With DFT-PBE, we obtain for NbTaNa2O6 (space group R3) (remark: doubtful) an orientationally averaged effective hole mass (harmonic average) of 3.321 m0.